First-principles data

We ran r²SCAN on Sn in No. 141 (A5-type structure, uniaxial tensile stress along [001], all other stress components zero) (remark: past the first instability in r2SCAN) and found that its shortest Sn-Sn distance (among the unstrained crystal's neighbours, at the highest stress) is 2.99 Å and its longest Sn-Sn distance (among the unstrained crystal's neighbours, at the highest stress) is 3.67 Å.